Q: What does r2SCAN+rVV10 give for orthorhombic Ag₂GeS₂Se (No. 36)?
A: The net moment is 0.00 μB/atom.

Task: estimate the r2SCAN+rVV10 result for rhombohedral F₃O₆Sb₇ (No. 160).
Answer: energy of formation -1.36 eV/atom

Q: What does r2SCAN give for rhombohedral In₂Mg₂₄Se₁₃Te₁₃(101̄4) (No. 146)?
A: The surface energy is 0.51 J/m2.

Q: What does PBEsol give for cubic Bi₁₂O₂₀Tl (No. 197)?
A: The bulk modulus is 60 GPa.

Q: What does r2SCAN give for tetragonal C₃Ca₂HfO₂Zr₂ (No. 139)?
A: The surface energy of the lowest termination of the easiest face is 0.61 J/m² and the work function of the lowest termination of the easiest face is 1.29 eV.

Task: estimate the LDA result for orthorhombic tantalum digermanide (No. 62).
Answer: shear modulus 104 GPa and Young's modulus 257 GPa

Task: estimate the r2SCAN result for orthorhombic MgNi₂Pt₉Zn₄(101) (No. 47) (remark: on the MgNiPt5Zn side of (101), with the saddle 0.01 eV below the gas).
Answer: barrier to splitting gaseous H2O in r2SCAN 0.00 eV

Task: estimate the r2SCAN+rVV10 result for trigonal AsNSnTh (No. 164) (without spin polarization).
Answer: density 8.16 g/cm³, cohesive energy 5.64 eV/atom and states at Fermi level 0.028 per eV per atom

Task: estimate the r2SCANh result for orthorhombic BiHf₁₆O₄₈RhTi₆ (No. 65).
Answer: calculated band gap 1.92 eV

Task: estimate the r2SCAN result for TaWN2 (R-3m).
Answer: calculated band gap 0.00 eV

Task: estimate the r2SCAN+rVV10 result for KNaAl2Te2S2 (C2/c).
Answer: energy of formation -1.14 eV/atom

Q: What does r2SCAN give for a neutral Ni vacancy in Ti4Ni3Pd9 (P-6m2) (Ni-rich)?
A: The defect formation energy is 1.79 eV.